YHf4TaGa4 (P4/m, no. 83) | r2SCAN meta-GGA | formation energy: -0.4 eV/atom
HeCoF3 (P-6, no. 174) | r2SCAN+U | net magnetic moment: 0.0 μB/atom
LuY2O4F (R-3m, no. 166) | HSE06 hybrid DFT | volume: 14 Å³/atom
PdCr2Te4 (Fd-3m) | r2SCAN meta-GGA | formation energy: -0.4 eV/atom
α-lithium boronitride | HSE06 hybrid DFT | computed least direct gap: 5.25 eV | density: 1.79 g/cm³ | energy above competing phases: -169 meV/atom; vs expt.: Li3BN2 (α, tetragonal, P42212): density 1.747 g/cm³ (calculated from X-ray cell)
CsCd2PCl2 (P-4m2, no. 115) | r2SCAN meta-GGA | formation energy: -1.1 eV/atom
cesium hydrogen sulfide (I4/m, no. 87) | r2SCANh | computed band gap: 4.5 eV
Cs3RuO5 (Ibam) | r2SCAN meta-GGA | formation energy: -1.4 eV/atom
Sr2VSi2O8 (P4bm, no. 100) | r2SCAN+U (remark: the magnetic order is undecided) | net magnetic moment: 0.0 μB/atom
Ac2NiMnO6 (I4/m, no. 87) | r2SCAN+U | computed band gap: 1.5 eV
Re3SiAs6 (R-3m, no. 166) | r2SCAN+rVV10 | net magnetic moment: 0.0 μB/atom
BaSrI4 (Pca21, no. 29) | HSEsol | net magnetic moment: 0.0 μB/atom